Formula  System  Functional  Remark  C_Q (e²qQ/h) of ⁷¹Ga [MHz]
a-In–Ga–Zn–O with cation ratio In:Ga:Zn = 2:3:1  Ga atom (bonded to 4 O; to 5 O without the defect; 3.89 Å from the defect) at an O vacancy holding two H (charge 0; as two H on metals; the missing O was bonded to 2 In and 2 Ga; nearest metals Ga at 2.2 Å, In at 2.3 Å, In at 2.4 Å, Ga at 2.5 Å and In at 3.4 Å)  LAK on r2SCAN geometries  such values missed their lab check; a learned potential made the glass  27.5
Ga$_{2}$O$_{3}$ in the amorphous phase  Ga atom (bonded to 4 O; to 5 O without the defect; 2.27 Å from the defect) at an O vacancy holding two H (charge +2; as one H on metal and a hydroxyl; the missing O was bonded to 3 Ga; nearest metals Ga at 1.9 Å, Ga at 2.3 Å, Ga at 2.5 Å, Ga at 2.7 Å and Ga at 2.9 Å)  LAK on r2SCAN geometries  such values missed their lab check; a learned potential made the glass  24.1